Ge(111) with one H on every top Ge atom after H→Br exchange of 7.2 per nm², 1.25 nm² surface cell by HSE06//r2SCAN+rVV10 (remark: r2SCAN+rVV10 missed its lab check on level shifts) -> valence-band maximum (VBM) of the upper half-slab on the absolute vacuum scale -5.92 eV, conduction band minimum of the slab's upper half relative to vacuum -4.86 eV